Task: estimate the rev-vdW-DF2//r2SCAN+rVV10 result for the reaction Cr* + WF6(g) → [1 W in Cr's place, with 3 F adsorbed]* + CrF3(g) at a top Cr atom (originally bonded to 5 O) on unpassivated Cr2O3(01-12) surface (simulation cell with a 1.32 nm² cross-section parallel to the surface) (remark: not checked against measurements).
Answer: reaction energy of the conversion 0.39 eV